Simulation summary

r2SCAN + SOC predicts that Tl<sub>2</sub>MnGeTe<sub>4</sub> (I-42m) has an orbital magnetic moment of manganese with spins along the a axis of 0.030 μ_B and an orbital moment μ<sub>L</sub> of Mn for spins parallel to [0 1 0.07] of 0.030 μ_B.
r2SCAN + SOC predicts that YFe<sub>6</sub>As<sub>4</sub> (P-6m2) has an orbital moment μ<sub>L</sub> of Y for spins parallel to [−0.17 −0.35 1] of 0.000 μ_B and an orbital magnetic moment of yttrium with spins along the a axis of 0.003 μ_B.